Computed values

According to PBEsol ΔSCF on r²SCAN+rVV10 geometries, an O atom (in OS; bonded to S, and to Ti of the surface) of reacted SOCl2 (split into OS (on Ti) and 2 × Cl (on Ti)) on clean TiN(100) (coverage 0.86 per nm²) (remark: not checked against measurements; other products may be lower) has a core-level O 1s binding-energy shift (relative to O bonded to S in gaseous SOCl2, after adding the adsorbate-free surface's work function) of -5.62 eV.

At the PBEsol on HSE06 geometries level, the (Si$_{\mathrm{Al}}$ + Ge$_{\mathrm{Al}}$) complex in w-AlN (charge -1, spin 1/2, about Cs symmetry, nucleus: Al with 4 N at 1.87 to 1.92 Å, 2.86 Å from the atom with the most spin, mean of 2 alike) (remark: this charge is never the stable one; the isotropic part lacks core polarization) shows an isotropic ²⁷Al hyperfine coupling a of 0.15 MHz and an axial ²⁷Al hyperfine coupling b (A∥ = a + 2b) of 3.37 MHz.

According to DD-PBE0 on HSE06 geometries, the (Si$_{\mathrm{Hf}}$ + N$_{\mathrm{O}}$) complex in HfSiO$_4$ (I4$_1$/amd) (charge -2, spin 1/2, about C1 symmetry, nucleus: O with 1 Si at 1.60 Å and 1 Hf at 2.11 Å, 2.5 Å from the atom with the most spin) has an isotropic ¹⁷O hyperfine coupling a of -71.2 MHz, an axial ¹⁷O hyperfine coupling b (A∥ = a + 2b) of -5.48 MHz, a quadrupole coupling eQVzz/h of ¹⁷O of -2.48 MHz and a net spin on the atom (in its Voronoi cell) of 0.051 electrons.

At the PBEsol on HSE06 geometries level, the (V$_{\mathrm{O}}$ + Ti$_{\mathrm{Mg}}$) complex in MgO (Fm$\bar{3}$m) (charge -1, spin 3/2, about C4v symmetry, nucleus: Ti with 5 O at 2.23 to 2.36 Å, part of the defect and with the most spin) (remark: transition-metal guests' couplings missed their lab check; not a gapped ground state in this method; the orbital term is left out, and may be large) shows an axial ⁴⁷Ti hyperfine coupling b (A∥ = a + 2b) of 0.61 MHz.

At the binary-encounter-Bethe (BEB) theory on Hartree-Fock orbitals with an ωB97M-V threshold level, gaseous SeO2F2 (name: difluorodioxoselenium) (remark: this method missed its lab check) shows a peak total electron-impact ionization cross section of 6.67 Å².

At the BEEF-vdW on rescaled rev-vdW-DF2 geometries level, a single Zn dopant replacing a host atom 4.4 Å under the Ru(10$\bar{1}$1) surface (remark: the same calculation in rev-vdW-DF2 missed its lab check on pure metals) shows a substitution energy (Zn taken from solid Zn, Ru returned to solid Ru) of 0.43 eV.

At the rev-vdW-DF2 level, the band of the torsion of OH bonded to B (one mode per cell) at the reacting site before the step B-O-H* + HfCl4 → B-O-HfCl3* + HCl (earlier: BCl3 binds at O-H and loses Cl as HCl, then H2O replaces the grafted group's Cl with OH, releasing HCl (twice)) on (101) surface of α-cristobalite SiO$_2$ with 4.9 Q³ silanols/nm² (1.6 nm² cell) (remark: such values missed their lab check in r2SCAN+rVV10) shows a harmonic wavenumber of 491 cm-1.

At the HSE06 level, Cl_i defect in amorphous Ga-Zn oxide, cation ratio Ga:Zn = 1:1 (at a site where it rests at charge -1 as a chloride ion, with Cl bonded to Zn at 2.27 Å, Zn at 2.59 Å, Zn at 2.73 Å, Fermi level at the conduction band minimum, against ½Cl2) (remark: a learned potential made the glass; not checked against measurements; one site in one model; includes a lasting rearrangement of the glass) shows a formation energy (charge -1) of -2.12 eV.

According to r²SCAN on r²SCAN+rVV10 geometries, a surface Au atom (bonded to 9 Au, and to Cl of the adsorbate; level with the adsorbate-free surface's top heavy atom; one of 3 alike) beside the adsorbed product of the step SiH2Cl2 → SiH2Cl* + Cl* on clean Au(111) (coverage 0.86 per nm²) (remark: the real surface's full reconstruction is left out; the product may have lower forms) has a Bader charge of Au (ground state) of 0.08 e and a Bader charge of Au (with the core hole, counting its charge) of 0.41 e.

At the HSE06 (partly with r²SCAN force constants) + T-matrix and Boltzmann transport level, the point defect Ni$_{\mathrm{i}}$ in zincblende InP (F$\bar{4}$3m) (charge +1, 1 unpaired electron, no free-carrier scattering, 1e20 defects/cm³) (remark: the same calculation in r2SCAN missed its lab check on dopants that give free carriers; the defect's scattering is probably a little low; leaves out scattering by the defect's spin or reorientation; from a small supercell, whose images affect the defect strongly) shows a reduction of the lattice thermal conductivity at 300 K of 63 % and an added thermal resistivity at 300 K of 24 m K/kW.

According to PBEsol, the band of the Ga-O stretch of O bonded to Ga and Si (one mode per cell) at the reacting site before the step O-SiH2(NHtBu)* + H2O → O-SiH2(OH)* + tBuNH2 (earlier: SiH2(NHtBu)2 binds at O-H and loses NHtBu as tBuNH2) on amorphous InGaZnO$_4$ with 6.9 OH/nm² (1.2 nm² cell) (remark: not checked against measurements; one small patch, and a learned potential made the glass) has an infrared intensity (per cell, field normal to the surface) of 0.8 km/mol.

According to r2SCAN, C substituting for Si at the coincidence interface of C54 TiSi2(001) with bcc Ta(110) (substituting for Si 1.6 Å from the interface plane, one solute atom per 1.18 nm², matched at 6:15 surface cells, rotated by 10.7°, Ta strained by 1.6% and 0.2%, with a the shortest axis and c the longest) (remark: not checked against measurements; an idealized interface, with no sites tried inside the Ta; a lower, rearranged form isn't counted) has a segregation energy from its most stable form, off the lattice sites beside an empty Si site, in bulk TiSi2 (negative if bound) of -1.98 eV.

According to harmonic transition-state theory on r²SCAN+rVV10//rev-vdW-DF2, NH$_2$* + O* → NH* + OH* on Si/Ti-terminated C54-type TiSi$_2$(131) (a < b < c setting) (remark: the same calculation in rev-vdW-DF2 missed its lab check on barriers; a much lower path may exist) has a log10 of the forward rate constant in s⁻¹ (200 °C, per site at unit coverages) of -2.5, a log10 of the forward rate constant in s⁻¹ (300 °C, per site at unit coverages) of 0.2, a log10 of the forward rate constant in s⁻¹ (400 °C, per site at unit coverages) of 2.2 and a log10 of the backward rate constant in s⁻¹ (300 °C, per site at unit coverages) of 0.8.

According to LC-ωPBE-D3(BJ)/SMD//B3LYP-D4, Si-H bond oxidation by HOCl in aqueous solution (Si cluster model SiH(SiH$_3$)$_2$-H) (3 further explicit waters, etchant at 1 mol/L, one-step oxidation) (remark: this method missed its lab check; the change with temperature is unreliable; only the oxidant's O transfer was searched, and its Cl transfer may be much faster) has a log10 of the Eyring rate per bond in s⁻¹ (80 °C, 1 mol/L of etchant) of -12.4.

At the LAK on r²SCAN geometries level, an In atom (bonded to 6 O at 2.06 to 2.38 Å) in amorphous In-Ga-O with In:Ga = 3:1 (defect-free, quenched sample 7) (remark: such values missed their lab check, which had only other elements; a learned potential made the glass) shows a quadrupole coupling C_Q of ¹¹⁵In of -300 MHz.

According to r²SCAN+rVV10//rev-vdW-DF2, the reaction Ni(EtCp)2* → Ni(EtCp)* + (EtCp)* on Ni/Si-terminated NiSi(111) precovered with 2.6 Si per nm² (1.54 nm² cell) (remark: the same calculation in rev-vdW-DF2 missed its lab check on clean surfaces' barriers; DFT didn't follow the whole path; the clean surface's value is doubtful) has an energy of the transition state less that on the clean surface, both relative to the gas of 1.14 eV.

At the LAK on r²SCAN geometries level, an O atom (bonded to 2 Ga and 1 Zn at 1.81 to 1.95 Å) (the lower in coupling of 2 such) in amorphous Ga-Zn-O with Ga:Zn = 2:1 (defect-free, quenched sample 7) (remark: such values missed their lab check; a learned potential made the glass) shows a quadrupole coupling C_Q of ¹⁷O of 4.38 MHz.

At the PBEsol ΔSCF on HSE06 geometries level, a Ga atom (bonded to 4 O at 1.85 to 1.92 Å and 1 H at 1.95 Å; bonded to the added H; 1.0 Å into the amorphous InGa3Zn2O8 from the interface) at an O vacancy with added 2 H (charge +2; 0.1 Å into the amorphous Al2O3 from the interface) in a stack of bilayer of a-Al$_2$O$_3$ on top of a-InGa$_3$Zn$_2$O$_8$ (remark: atoms' shifts narrowly missed their lab check; one small model of the interface; includes a wider rearrangement of the stack) shows a core-level Ga 2p binding-energy shift (relative to the same atom without the defect) of 0.15 eV, an initial-state part of the Ga 2p shift (relative to the same atom without the defect) of 0.27 eV and a final-state (screening) part of the Ga 2p shift (relative to the same atom without the defect) of -0.12 eV.

According to optB88-vdW//rev-vdW-DF2, the reaction cyclo[CCCHCHCH]* → CHCHCHCC* on Al/Cu-terminated η2-CuAl(001) (axes b < c < a) (remark: not checked against measurements; the surface itself rearranges) has a reaction energy (each species adsorbed separately) of 1.12 eV.

At the DD-PBE0 on HSE06 geometries level, the (V$_{\mathrm{O}}$ + Al$_{\mathrm{La}}$) complex in A-La$_2$O$_3$ (charge +1, spin 1/2, on the O site with 6 La at a mean 2.73 Å, about Cs symmetry, nucleus: La with 7 O at 2.38 to 2.70 Å, 6.15 Å from the atom with the most spin) (remark: the isotropic part lacks core polarization) shows an isotropic ¹³⁹La hyperfine coupling a of 14.9 MHz and an axial ¹³⁹La hyperfine coupling b (A∥ = a + 2b) of 0.26 MHz.

According to HSE06, the point defect Pd$_{\mathrm{Cd}}$ in wurtzite CdSe (P6$_3$mc) has a zero phonon line (hole capture at charge -1) of 1.18 eV.

At the HSE06 level, Nb on Zr's site next to Sr on Zr's site in monoclinic ZrO2 (P21/c) (charge 0, spin 1/2, about C1 symmetry, nucleus: Zr with 7 O at 1.98 to 2.49 Å, 2.1 Å from the atom with the most spin) (remark: this charge is never the stable one) shows a quadrupole coupling eQVzz/h of ⁹¹Zr of -53.1 MHz, a field-gradient asymmetry η of 0.12, a net spin on the atom (in its Voronoi cell) of -0.015 electrons, a net s spin on the atom (in its PAW sphere) of -0.003 electrons and a net d spin on the atom (in its PAW sphere) of -0.011 electrons.

According to PBEsol ΔSCF on r²SCAN+rVV10 geometries, a surface Cu atom (bonded to O, and to O of the adsorbate; 0.6 Å below the adsorbate-free surface's top heavy atom) beside intact adsorbed MeOH on clean Cu$_2$O(111) (coverage 0.81 per nm²) (remark: its lab check passed, but had no case like this; another termination may be more stable; the surface is metastable, as it has a lower form; includes a rearrangement of the slab; its calibration, in a metal, may not carry over; less sure for a transition metal in a compound) has a core-level Cu 2p3/2 binding energy (from the vacuum level of the adsorbate-free surface, calibrated to one measured line) of 937.68 eV.

According to r²SCAN+rVV10 with HSE06 band edges, the point defect Co$_{\mathrm{Mo}}$ in 2H-MoTe$_2$ (P6$_3$/mmc) (with the pure elements as reservoirs) (remark: not checked against measurements) has a formation energy with Fermi level in mid gap of 2.15 eV and a most stable charge with Fermi level in mid gap of 0.00 e.